Calculated properties

crystal & symmetry & system & functional & remark & surface energy [J/m2] \\
\hline
Ca$_{3}$IrAl$_{3}$Si$_{2}$ & P$\bar{6}$2m, #189 & (10$\bar{1}$0) surface plane, film 17.8 angstroms in thickness & rVV10 & - & 1.12 \\
Sc$_{5}$RhGa$_{4}$ & P4/mmm, #123 & (110) surface plane, film 4.7 angstroms in thickness & MACE-MPA-0 (machine-learned potential) & - & 1.16 \\
TaRuCoZn & F$\bar{4}$3m, #216 & (110) surface plane, film 12.7 angstroms in thickness & DFT (r2SCAN) & - & 2.68 \\
TiNb$_{4}$ & C2/m, #12 & (100) surface plane, film 13.4 angstroms in thickness & PET-OMAD-S (machine-learned potential) & - & 2.34 \\
Ca$_{4}$Au$_{5}$In & P4/mmm, #123 & (110) surface plane, film 7.6 angstroms in thickness & HISS & doubtful: it includes the strain energy of another functional's geometry & 0.58 \\
Ca$_{3}$RhCu & Pmmn, #59 & (001) surface plane, film 19.4 angstroms in thickness & r2SCAN+SOC & - & 0.66 \\
La$_{4}$N$_{2}$SSe$_{2}$ & C2/m, #12 & (010) surface plane, film 4.0 angstroms in thickness & PET-OMat-S (machine-learned potential) & - & 0.56 \\
Pb2HgO2Cl2 & C2/m & (110) surface, 11.0 Å film & SCAN+rVV10 & doubtful: it includes the strain energy of another functional's geometry & 0.49 \\
SrAsH & P2$_{1}$/m, #11 & (110) surface plane, film 15.8 angstroms in thickness & DFT (LDA) & doubtful: it includes the strain energy of another functional's geometry & 0.44 \\
Zn$_{3}$SSe$_{2}$ & Cc, #9 & (010) surface plane, film 11.8 angstroms in thickness & hybrid DFT (HSE06) & - & 0.41 \\
CaMgY$_{2}$ & P4/mmm, #123 & (110) surface plane, film 7.9 angstroms in thickness & WC & doubtful: it includes the strain energy of another functional's geometry & 0.97 \\
bismuth indate (BiInO$_{3}$) & R3c, #161 & (11$\bar{2}$0) surface plane, film 11.7 angstroms in thickness & hybrid DFT (HSE06) & - & 0.96 \\